GFN1-xTB (tight binding) run on rock-salt indium nitride (space group Fm-3m, #225) finished: longitudinal sound velocity vl (polycrystalline) = 5.492 km/s, isotropic aggregate VS = 3.140 km/s, Debye temperature ΘD from the average sound velocity = 427.6 K [experiment: InN (wurtzite, P63mc): Debye temperature 660 K (calorimetric, calorimetry)]
r2SCAN run on WVSe2Te2 (space group P-6m2, #187), spins ferromagnetic finished: magnetization M = 0.18 μB/atom
PBEsol run on Sn2LaTaO6 (space group C2/m, #12) finished: hole effective mass mh* harmonically averaged over directions = 0.969 m₀
LDA run on FeNbSe4 (space group P-6m2) finished: DOS within ~0.2 eV of EF = 0.729 states/eV per atom, near-EF spin polarization = -16.57 %, largest atomic spin magnetic moment = 1.524 μ_B